Calculated properties

We ran r2SCAN with a full core hole on an O atom (neighbours Ga at 1.84 Å (which has 5 O), Ga at 1.86 Å (4 O), Ga at 1.96 Å (3 O); 2.85 Å from the defect) at an O vacancy (charge 0; the missing O was bonded to 3 Ga; nearest metals Ga at 1.5 Å, Ga at 1.9 Å, Ga at 2.2 Å, Ga at 3.1 Å and Zn at 3.4 Å) in amorphous Ga-Zn-O with Ga:Zn = 2:1 (1 eV smearing, energy calibration from the experimental ZnO peak position) (remark: such values missed their lab check; a learned potential made the glass; includes a lasting rearrangement of the glass) and found that its photon energy at which the O K-edge absorption cross section first reaches 0.25 Mb is 532.84 eV, its intensity-weighted mean energy of the O K-edge absorption (528–548 eV) is 538.77 eV, its position of the 1st of 3 absorption peaks at the O K edge is 535.5 eV, its energy position of oxygen K-edge XANES peak 2 of 3 is 538.6 eV and its energy position of peak 3 of 3 in the O K-edge absorption spectrum is 544.3 eV.

We ran HSE06 on r2SCAN geometries on an O atom (bonded to 3 In and 1 Zn; 3.00 Å from the defect) at an O vacancy holding one H (charge -1; as H on metal; the missing O was bonded to 2 In, 1 Ga and 1 Zn; nearest metals Ga at 1.6 Å, In at 2.1 Å, In at 2.2 Å, Zn at 2.9 Å and Zn at 3.0 Å) in amorphous In-Ga-Zn oxide (In:Ga:Zn = 3:2:1) (remark: such values missed their lab check; a learned potential made the glass; it may ionize in a larger cell; metals trap two of the electrons, and in HSE06 such forms are almost never as stable as charge +1; the sign means little, as η is near 1) and found that its ¹⁷O C_Q is 2.83 MHz.

We ran rev-vdW-DF2 on the reaction CCHCHCHC* → CHCHCHC* + C* on Mo/Si-terminated tetragonal MoSi2(110) (remark: this method missed its lab check) and found that its activation barrier relative to the adsorbed reactant is 1.15 eV.

When the reaction Ge-Ge + H2 → Ge-H + H-Ge of one molecule with one Ge-Ge bond in a-GeSe (at one 2.5 Å bond picked for a low product, with the attacked Ge bonded to 3 Se and 1 Ge, and the leaving Ge to 4 Ge at angles of 82°, 107° and 112° to the bond, at the transition state) is calculated with r2SCAN+rVV10 (remark: a learned potential made the glass), the q_Bader(attacked Ge) is 1.02 e, the QTAIM charge of the leaving Ge atom is 0.02 e, the partial charge (Bader) on the attacking H of the molecule is -0.08 e and the Bader charge q(H) of the transferred atom is 0.02 e.

We ran DFT-r2SCAN on an O atom (bonded to 1 In and 2 Ga; 3.18 Å from the defect) at an O vacancy (charge 0; the missing O was bonded to 2 In and 1 Ga; nearest metals In at 1.4 Å, In at 2.3 Å, Ga at 2.4 Å, In at 3.1 Å and Zn at 3.2 Å) in a-InGaZnO₄ cooled at a rate of 3 × 10¹² K/s (remark: such values missed their lab check; a learned potential made the glass) and found that its ¹⁷O C_Q is 4.79 MHz and its EFG asymmetry parameter η is 0.24.

When a boron atom occupying a gallium lattice site next to a fluorine atom occupying a nitrogen lattice site in wurtzite gallium(III) nitride [P6₃mc, no. 186] (charge +1, spin 1/2, about C1 symmetry, nucleus: Ga with 3 N at 1.91 to 1.92 Å and 1 F at 1.97 Å, 3.33 Å from the atom with the most spin) is calculated with r2SCAN on HSE06 geometries (remark: this charge is never the stable one), the CQ(⁶⁹Ga) is 59.4 MHz and the Voronoi spin population of the atom is 0.040 electrons.

When F/Mo(211) (single adatom) is calculated with RPBE (remark: not checked against measurements), the Ead, free-atom reference (negative for exothermic adsorption) is -5.358 eV.

We ran r2SCAN+rVV10 on the reaction S(g) → S(surface) on Nb(110) surface carrying 3.3 adsorbed sulfur atoms per nm², with no termination before adsorption (0.92 nm² supercell) (remark: this method missed its lab check) and found that its mean ΔE_rxn from zero up to this coverage is -6.87 eV.

We ran r2SCAN with half a core hole on an O atom (neighbours Ga at 1.84 Å (which has 4 O), Zn at 1.87 Å (3 O), Zn at 1.94 Å (4 O); 2.41 Å from the defect) at an O vacancy (charge +2; the missing O was bonded to 1 Ga and 3 Zn; nearest metals Zn at 2.1 Å, Zn at 2.2 Å, Zn at 2.3 Å, Ga at 2.4 Å and Zn at 3.5 Å) in amorphous Ga-Zn-O with Ga:Zn = 1:5 (remark: such values missed their lab check; a learned potential made the glass; includes a lasting rearrangement of the glass) and found that its O K-edge absorption onset shift relative to the same atom without the defect is -0.32 eV and its centre-of-gravity shift of the O K-edge absorption spectrum with respect to the same atom in the defect-free cell is 0.04 eV.

We ran RPBE on interfacial diffusion of Ge at the Ir(111)/α-quartz SiO₂(0001) coincidence interface with O termination (13:4 surface unit cells, twist angle 13.9°, in-plane strain in SiO₂ of -0.4% and -0.4%) (remark: the same calculation in r2SCAN missed its lab check; an idealized interface; metastable, as the host can rebuild around the defect) and found that its Q along [1̄01] (formation + migration) is 1.60 eV, its Q along [12̄1] (formation + migration) is 1.60 eV, its activation energy difference relative to bulk diffusion, along the easiest direction is -1.71 eV and its difference between grain-boundary and bulk activation energies plus segregation energy (lowest-barrier direction) is -3.41 eV.

When a surface Hf atom (bonded to 6 O, and to C of the adsorbate; 1.6 Å below the adsorbate-free surface's top heavy atom) beside the adsorbed product of the step Ni(CO)4 → Ni(CO)3* + CO on hydroxylated m-HfO₂(1̄11) with terminal and bridging OH coverages of 2.3 and 2.3 nm⁻² (adsorbate coverage of 0.76 per nm²) is calculated with PBEsol ΔSCF on r2SCAN+rVV10 geometries (remark: its lab check passed, but had no case like this; its calibration, in a metal, may not carry over; the product may have lower forms; less sure, as electrons probably drifted into a level that the hole pulls down; less sure for a transition metal in a compound), the Hf 4f7/2 binding energy (referenced to the vacuum level of the adsorbate-free surface, calibrated to one measured line) is 21.11 eV.

We ran r2SCAN-D4//ωB97X-D3(BJ) on gaseous Co(tBu-dad)2 (name: bis(1,4-di-tert-butyl-1,4-diazabutadiene)cobalt) (remark: not checked against measurements) and found that its IE_v is 5.56 eV, its adiabatic ionization energy (AIE) is 5.61 eV, its E(neutral) − E(anion) with both at the neutral equilibrium geometry is 0.51 eV, its electron affinity (adiabatic) is 0.70 eV and its VDE of the anion is 0.82 eV.

We ran r2SCAN on r2SCAN+rVV10 geometries on the reaction Si-O + NH3 → Si-NH2 + H-O of one molecule with one Si-O bond in a-CaMgSi₂O₆ (3-bond average, typical sites) (remark: barely checked against measurements; a learned potential made the glass; probably about 0.2 eV too low, to judge by coupled cluster on molecules; the search is unsure in glasses with a metal; at some sites it includes a lasting rearrangement of the glass) and found that its energy of the activated complex relative to the free gas and the bare glass is 2.30 eV.

When antipolar orthorhombic (Pbca) Hf0.25Zr0.75O2 with Sr on 3.12% of the cation sites and compensating vacancies on 1.56% of the O sites (stress-free, one quasi-random Zr24Hf7SrO63 cell) is calculated with HSE06 on r2SCAN+rVV10 geometries (remark: not checked against measurements), the calculated Eg (counting any defect levels) is 5.41 eV.

When gaseous ScCl2(OMe) (name: dichloro(methoxo)scandium) is calculated with G0W0@ωB97X-D3(BJ)//ωB97X-D3(BJ) (remark: not checked against measurements), the ionization energy of occupied level 1, counted from the highest, degenerate levels grouped is 11.1 eV, the ionization energy of occupied level 2, counted from the highest, degenerate levels grouped is 11.7 eV, the ionization energy of occupied level 3, counted from the highest, degenerate levels grouped is 11.8 eV, the ionization energy of occupied level 4, counted from the highest, degenerate levels grouped is 12.3 eV, the ionization energy of occupied level 5, counted from the highest, degenerate levels grouped is 12.7 eV and the ionization energy of occupied level 6, counted from the highest, degenerate levels grouped is 15.9 eV.

When an In atom (with a share of the trapped electrons; neighbours O at 2.04, 2.29, 2.41 and 2.55 Å; nearest metal In at 2.98 Å; 2.51 Å from the defect) at interstitial H (charge -1; as a hydroxyl; nearest metals In at 2.5 Å, In at 2.6 Å, In at 2.7 Å, In at 2.7 Å and In at 3.0 Å) in amorphous 10:1:1 indium-gallium-zinc oxide is calculated with HSE06 ΔSCF on r2SCAN geometries (remark: not checked against measurements; a learned potential made the glass; it may ionize in a larger cell; metals trap two of the electrons, and in HSE06 such forms are almost never as stable as charge +1; includes a lasting rearrangement of the glass; without the cell's charged background, about 0.2 eV higher per unit of positive charge), the EB(In 3d) − ⟨EB(In 3d, defect-free film)⟩ is -0.21 eV.

When Ga on Al's site next to Ga on Al's site in alpha-Al2O3 [R-3c] (charge -1, spin 1/2, about C1 symmetry, nucleus: O with 2 Al at 1.79 to 1.86 Å and 2 Ga at 1.99 to 2.00 Å, 2.0 Å from the atom with the most spin) is calculated with PBEsol on HSE06 geometries (remark: this charge is never the stable one; the sign means little, as η is near 1), the ¹⁷O NQCC is -1.65 MHz.

We ran HISS on Rh on Ga's site in zinc-blende GaP [F-43m] (net spin 1 μB at charge +1 and 0 μB at charge 0) (remark: the spin is unsure; this method missed its lab check) and found that its (+1/0) level relative to the valence band maximum is 0.58 eV and its (+1/0) level's depth below the conduction band minimum is 1.97 eV.

When a titanium atom occupying a hafnium lattice site next to a hydrogen interstitial in hafnium zirconate (HfZrO₄) [Pc, no. 7] (polar orthorhombic phase, Hf and Zr in alternate (001) planes, charge 0, C1 symmetry, local vibrational mode: the 3rd highest of 3, a bend or wag of H across its bond to O) is calculated with PBEsol at r2SCAN's lattice (remark: may lie within the host's longitudinal optical band), the ω_harm is 756 cm-1.

When a C atom (in C9H24HfN3; bonded to 3 H and N; one of 3 alike) of the adsorbed product of the step Hf(NEtMe)4 → Hf(NEtMe)3* + NEtMe* on bare α-quartz SiO₂(0001), closed by siloxane bridges (adsorbate coverage of 0.70 per nm²) is calculated with r2SCAN ΔSCF on r2SCAN+rVV10 geometries (remark: not checked against measurements; the product may have lower forms), the core-level C 1s binding-energy shift relative to C bonded to 3 H and N in gaseous Hf(NEtMe)4, a mean over 4 such atoms is 0.31 eV, the ground-state (initial-state) contribution to the C 1s binding-energy shift relative to C bonded to 3 H and N in gaseous Hf(NEtMe)4, averaged over 4 such atoms is 0.74 eV and the ΔBE_final(C 1s) vs. gas-phase TEMAHf, C with 3 H and N neighbours, mean over 4 such atoms is -0.43 eV.

We ran BEEF-vdW on rev-vdW-DF2 geometries on an ordered monolayer of the sulfonic acid C18H38O3S (R-SO3H → RSO3* + H*, R = octadecyl, H* on a surface anion) on bare monoclinic ZrO₂(001) substrate (remark: this kind of calculation missed its lab check; at one density or more, includes a rearrangement of the surface) and found that its grafting density σ with the lower energy per molecule (tested at 2.48 and 3.73) is 2.48 molecules/nm².

We ran PBE0-D3(BJ) on r2SCAN+rVV10 geometries on the reaction Si-O + HCl → Si-Cl + H-O of one molecule with one Si-O bond in amorphous SiOₓ with x = 1.5 (modelled as Si44O66) (at one 1.63 Å bond picked as typical, with the attacked Si bonded to 4 O, and the leaving O to 2 Si at an angle of 156° to the bond) (remark: barely checked against measurements; the glass is a bond-switching model; probably about 0.2 eV too low, to judge by coupled cluster on molecules) and found that its energy of the activated complex relative to the free gas and the bare glass is 1.49 eV and its energy barrier relative to the most stable pre-reaction complex at the bond is 1.61 eV.

We ran r2SCAN+rVV10 on a polar orthorhombic Hf₀.₅Zr₀.₅O₂(111) thin film (space group Pca2_1) with iridium (111) top and bottom electrodes shorted together (6 cation planes thick, ordered alloy, fcc Ir strained to fit the film, abrupt single-domain model, polarization counted from cubic fluorite, with 1/2 F added for each outermost cation at its top interface, polarized toward the top interface) (remark: not checked against measurements) and found that its electric field across the film thickness (negative when opposing the polarisation) is 1.8 MV/cm.

We ran HSE06 on r2SCAN geometries on an O atom (bonded to 3 In; 3.59 Å from the defect) at interstitial H (charge +1; as a hydroxyl; nearest metals Zn at 2.5 Å, Zn at 2.5 Å, In at 2.7 Å, In at 2.7 Å and In at 2.8 Å) in amorphous In-Zn-O with In:Zn = 5:1 (remark: such values missed their lab check; a learned potential made the glass) and found that its ¹⁷O C_Q is 5.56 MHz.